First-principles data

LAK on r²SCAN geometries gives an In atom (bonded to 6 O at 2.15 to 2.41 Å) in amorphous In-Ga-O with In:Ga = 2:1 (pristine structure from quench run 8) (remark: such values missed their lab check, which had only other elements; a learned potential made the glass) a quadrupole coupling C_Q of ¹¹⁵In of -144 MHz.

DFT-r2SCAN predicts that antimony incorporated on the titanium sublattice (SbTi) in Ti₂N (P4₂/mnm, No. 136) (remark: not checked against measurements; may not be converged with the cell's size) has a solution energy (against bulk Sb and bulk Ti) of 4.56 eV.

r²SCAN+rVV10 predicts that the polar Pca2₁ phase of ZrO₂ doped with C on 1.56% of anion sites and compensated by vacancies on 1.56% of O sites (mechanically free Zr₃₂CO₆₂ cell, single-domain switching, spacer layers turning polar and polar layers nonpolar) has a volume per cation site (at the transition state) of 34.09 Å³ and a computed band gap (at the transition state) of 2.9 eV.

DD-r²SCAN predicts that C on O's site next to Ca on Al's site in α-Al2O3 (R-3c) (in its lowest form at each charge) (remark: the supercell may bias an open shell's anisotropy; not checked against measurements) has a slope of the formation energy with tensile biaxial strain in the (001) plane (charge -1, Fermi level at the valence band top) of -618 meV/%, a slope of the formation energy with tensile strain under uniaxial stress along [100] (charge -1, Fermi level at the valence band top, minimum over orientations) of -257 meV/% and a slope of the formation energy with tensile strain under uniaxial stress along [100] (charge -1, Fermi level at the valence band top, maximum over orientations) of -187 meV/%.

HSE06 ΔSCF on r²SCAN+rVV10 geometries gives a Cl atom (bonded to B; one of 3 alike) of intact adsorbed BCl3 on OH/H-terminated Si₀.₅Ge₀.₅(100) (OH on Si and H on Ge of each dimer, alternating sides along the row) (coverage 0.82 × 10¹⁴ cm⁻²) (remark: not checked against measurements; one random arrangement of the alloy) a core-level Cl 2p3/2 binding-energy shift (relative to Cl bonded to B in gaseous BCl3) of -3.07 eV.

PBEsol at r²SCAN's lattice gives the arsenic–beryllium complex (AsGa–BeGa) in zinc-blende GaAs (charge state +1, Cs symmetry) a mean distance from Be to 4 As neighbours (for the defect's Be, 64-site cell, one k-point) of 2.283 Å.

r²SCAN+rVV10 predicts that a short-circuited V(001)/BaTiO₃(001)/V(001) capacitor with a tetragonal P4mm film (17 cation planes thick, ending in BaO, bcc V strained to fit the film, started as one domain, polarity named as it started, at the interface that the polarization points toward) (remark: not checked against measurements; the electrode is strained by up to 5.9%; the film split into two opposed domains, so its polarization and field are only means) has a distance from the film's outermost cations to the electrode's first plane of 2.61 Å, a buckling of the electrode's first plane of 0.55 Å, a Bader charge of the nearer half of the electrode of 2.21 e/nm², a mean Bader charge of the film's outermost O of -1.30 e and a greatest height of the film's O beyond its outermost cations of 0.52 Å.

r²SCAN molecular dynamics predicts that the recoil ejection of HfF from the surface of fluorine-modified reconstructed m-HfO₂(001), with O replaced by 2 F (0.9 per 100 Å²) (one trajectory at a recoil energy of 23.85 eV, collective outward-normal kick to HfF including bridging ligands, 6 Hf-O and 1 F-Hf surface bonds, Hf 1.42 Å below the highest atom, 1.06 nm² cell, 0 K, departing species defined as the kicked atoms and any ligands hanging on them, excluding any that split off) has a rise of the departing fragment (at 10.56 fs) of 0.50 Å, a rise of the departing fragment (at 22.54 fs) of 1.02 Å, a rise of the departing fragment (at 35.19 fs) of 1.53 Å, a rise of the departing fragment (at 48.82 fs) of 2.03 Å, a rise of the departing fragment (at 64.29 fs) of 2.55 Å and a rise of the departing fragment (at 80.13 fs) of 3.01 Å.

rev-vdW-DF2 predicts that the band of the symmetric Si-N stretch of NH bonded to two Si (mixed with the symmetric Si-O stretch of O bonded to C and Si; one mode per cell) at the reacting site after the step N-H* + SiPh(OMe)3 → N-SiPh(OMe)2* + MeOH on (0001) face of beta-Si₃N₄ carrying 6.0 NH₂ sites and 6.0 NH sites per nm² (1.5 nm² per periodic cell) (remark: such values missed their lab check in r2SCAN+rVV10; the product may have lower forms) has a harmonic wavenumber of 772 cm-1.

r²SCAN-D4/SMD//B3LYP-D4 predicts that H₃PO₄ attack on a Si(OH)₃-OSi(OH)₃ cluster representing SiO₂ with Si–O bond rupture in aqueous medium (3 additional explicit H₂O, etchant at 1 mol L⁻¹, associative reaction path) (remark: this method missed its lab check) has a Gibbs energy of the reactant complex relative to the separated reactants (25 °C) of -9.5 kJ/mol.

PBEsol on HSE06 geometries gives cadmium incorporated on the silicon sublattice (CdSi) in 4H-SiC (4H polytype, charge +1, spin 3/2, on the hexagonal site of Si, about C3v symmetry, nucleus: Cd with 4 C at 2.17 to 2.18 Å, part of the defect, 2.17 Å from the atom with the most spin) a net spin on the atom (in its Voronoi cell) of 0.211 electrons.

r²SCAN ΔSCF on r²SCAN+rVV10 geometries predicts that an O atom (in C8H24N4O3Ta; bonded to H and O) of the adsorbed product of the step O-Ta(NMe2)4* + O3 → O-Ta(NMe2)3(NMeCH2-OOOH)* (earlier: Ta(NMe2)5 binds at O-H and loses NMe2 as HNMe2) on OH-terminated α-cristobalite SiO₂(101) bearing 4.9 single Si–OH groups per square nanometer (coverage 0.61 × 10¹⁴ cm⁻²) (remark: its lab check passed, but had no case like this; the product may have lower forms; less sure, as electrons probably drifted into a level that the hole pulls down) has a core-level O 1s binding energy (from the vacuum level of the adsorbate-free surface, calibrated to one measured line) of 539.39 eV, a core-level O 1s binding-energy shift (relative to the substrate's own line) of 1.41 eV and a final-state (screening) part of the O 1s shift (relative to the substrate's own line) of -0.40 eV.

r²SCAN+rVV10 on r²SCAN geometries predicts that one impact of a neutral 50 eV Ar atom on (2×1)-reconstructed silicon (100) surface with one chlorine atom bonded to each dimer atom (incident at 55° from the normal, on a line that passes 0.91 Å from Cl 1.9 Å above the top and 1.65 Å from Si 1.2 Å below the top, slab at 0 K, at the moment of the greatest force on the projectile) (remark: not checked against measurements; one trajectory, not a mean) has a potential energy (relative to the slab at rest and the projectile far away) of 17.02 eV.

optB88-vdW on rev-vdW-DF2 geometries predicts that an ordered monolayer of the carboxylic acid C3H6O2 (R-COOH → RCOO* + ½ H2, R = ethyl) on unfunctionalized RuAl(110) (grafting density 3.19 molecules/nm², 2 per simulation cell) (remark: not checked against measurements; r2SCAN+rVV10's magnetism here may be an artefact) has a reaction energy per molecule (from the uncoated surface and the gas, negative if favourable) of -1.56 eV.

r²SCAN-D4//ωB97X-D3(BJ) predicts that the reactant complex (RC) of the protolysis In(NH₂)₂Cl(g) + NH₃(g) → In(NH₂)₃(g) + HCl(g) (spin-zero state) (remark: not checked against measurements) has an enthalpy at 298 K relative to the separated reactants of -88.7 kJ/mol.

RPBE//rev-vdW-DF2 gives the reaction W((CH3)3CN)2(N(CH3)2)2(g) + CH3OH(g) → W(s) + HN(CH3)2(g) + CH3NCH2(g) + 2 CH3CN(g) + CO(g) + 4 CH4(g) (remark: this method missed its lab check, putting depositions too far uphill) an electronic reaction energy of 1.31 eV, a reaction free energy with each gas at 1 bar (200 °C) of -4.32 eV, a reaction free energy with each gas at 1 bar (300 °C) of -5.36 eV and a reaction free energy with each gas at 1 bar (400 °C) of -6.39 eV.